1. Zn2VSe4 [I-4, tetragonal]: DFT (r2SCAN) density of states within about 0.4 eV of the Fermi level 0.261 states/eV per atom, spin polarisation near the Fermi level 99.68 %, largest spin moment on one atom 1.249 μB
2. Pu2Ir3Rh3B4 [P6/mmm], 1 + 1 superlattice: DFT (LDA) density of states within about 0.4 eV of the Fermi level 1.146 states/eV per atom, spin polarisation near the Fermi level 73.67 %, largest spin moment on one atom 5.088 μB
3. ordered Ti3Te0.5S0.5 [C2/m, monoclinic], superlattice period 2 + 2: DFT (LDA) density of states within about 0.4 eV of the Fermi level 0.942 states/eV per atom
4. LaZrCo2Ge2 [P-3m1, trigonal]: DFT-PBEsol density of states within about 0.4 eV of the Fermi level 0.710 states/eV per atom
5. Zr8Rh2FeNi [P4212, tetragonal], superlattice period 2 + 2: DFT (r2SCAN) density of states within about 0.4 eV of the Fermi level 1.116 states/eV per atom
6. MoAs2 [Cmc21, orthorhombic]: hybrid DFT (HSE06) density of states within about 0.4 eV of the Fermi level 0.153 states/eV per atom
7. Co3Ni3Pt2 [Pmmm, orthorhombic], superlattice period 1 + 1: DFT (LDA) density of states within about 0.4 eV of the Fermi level 1.282 states/eV per atom, spin polarisation near the Fermi level -49.88 %, largest spin moment on one atom 1.688 μB, magnetocrystalline anisotropy (positive for an easy axis) 0.286 meV/atom, magnetocrystalline anisotropy per volume (positive for an easy axis) 4.037 MJ/m³, orbital moment of the most magnetic element 0.079 μB
8. VRh [P4/mmm, tetragonal]: SCAN+rVV10 density of states within about 0.4 eV of the Fermi level 1.011 states/eV per atom
9. VPdPt [Pmmn], 2 + 2 superlattice: DFT (r2SCAN) density of states within about 0.4 eV of the Fermi level 0.732 states/eV per atom, shear modulus (Hill average) 99.66 GPa, Young's modulus (Hill average) 262.5 GPa, Poisson's ratio (Hill average) 0.317, longitudinal speed of sound in a polycrystal 5.215 km/s, transverse speed of sound in a polycrystal 2.699 km/s
10. ordered MoAs0.5P0.5 [Pmm2, orthorhombic], superlattice period 1 + 1: hybrid DFT (HSE06) density of states within about 0.4 eV of the Fermi level 0.332 states/eV per atom
11. Cu2SnSTe2 [Imm2, orthorhombic]: DFT-PBEsol density of states within about 0.4 eV of the Fermi level 0.267 states/eV per atom
12. LaWN2 [P4/mmm, tetragonal]: optB88-vdW density of states within about 0.4 eV of the Fermi level 0.324 states/eV per atom
13. La4GeSi3 [Pmm2]: DFT-PBEsol density of states within about 0.4 eV of the Fermi level 0.825 states/eV per atom
14. 4Hb-TaS2: HSE06+D3(BJ) density of states within about 0.4 eV of the Fermi level 0.401 states/eV per atom
15. Cu3Ni3Sn2 [P-3m1, trigonal], superlattice period 2 + 2: DFT (r2SCAN) density of states within about 0.4 eV of the Fermi level 0.497 states/eV per atom
16. LaAlY2Ag4 [P4/mmm, tetragonal], superlattice period 1 + 1: rSCAN density of states within about 0.4 eV of the Fermi level 0.695 states/eV per atom